formula & symmetry & case & theory & result \\
\hline
ordered Sr$_{0.5}$Ca$_{0.5}$Te & No. 123 & (110) surface, 12.9 Å thick & MACE-MPA-0 (machine-learned potential) & E$_{surf}$ 0.3 J/m^2 \\
HfSnSe$_{2}$Te$_{2}$ & No. 6 & - & PBE+D3(BJ) & E$_{f}$ -0.6 eV/atom \\